Computed values

| Crystal | Space group | Theory | Remark | net magnetization [Bohr magnetons per atom] |
|---|---|---|---|---|
| N₁₆ThY₁₅ | Im3̄m, cubic | DFT (r2SCAN) | - | 0.00 |
| CuNd₃S₇Si | P6₃, hexagonal | DFT (r2SCAN) | 4f moments left out | 0.00 |
| Ca₂Mg₂O₉Ta₂ | P3̄c1, trigonal | hybrid DFT (HSE06) | - | 0.00 |
| B₂EuO₄ | Pccn, orthorhombic | hybrid DFT (HSE06) | the magnetic order is undecided | 1.00 |
| Ir4Si3Sb | P21/c | DFT (r2SCAN) | - | 0.00 |
| BaN₄TaTiZr | R3m, rhombohedral | DFT (r2SCAN) | - | 0.00 |
| Ga₂MgTe₄ | I4̄, tetragonal | r²SCAN+rVV10 | - | 0.00 |
| GeLuSe₃ | P2₁/c, monoclinic | r²SCAN+D4 | - | 0.00 |
| LiTaO2 | Cm | r²SCANh | - | 0.00 |
| AlCuMg₂Te₄ | Pc, monoclinic | r²SCAN+rVV10 | - | 0.00 |
| F₁₂PdV₂ | R3̄, rhombohedral | r²SCAN+U+rVV10 | - | 0.00 |
| C3HB2N2 | P-3m1 | r²SCAN+rVV10 | - | 0.00 |
| Hf11Ti35BeAl | Pm | DFT (r2SCAN) | - | 0.00 |
| Li₂O₃Zr₄ | R3̄m, rhombohedral | DFT (r2SCAN) | - | 0.00 |
| Co₂FeMn | P4/mmm, tetragonal | DFT (r2SCAN) | - | 2.31 |
| PtTe₂Y₂ | Pnma, orthorhombic | r²SCAN+rVV10 | - | 0.00 |